Crystal; System; Functional; Shortest Cr–C bond length (central atom to ligand) [angstrom]; Maximum Cr–C distance (central atom to ligand) [angstrom]; Smallest angle between two Cr–C bonds at the same Cr atom [degrees]; Largest C–Cr–C bond angle [degrees]; Smallest C-Cr-C2H4 angle [degrees]; Largest C-Cr-C2H4 angle [degrees]
gaseous Cr(C2H4)(CO)4⁻; doublet, anion of: tetracarbonyl(ethylene)chromium; ωB97X-D3(BJ); 1.816; 2.201; 90; 172; 89; 166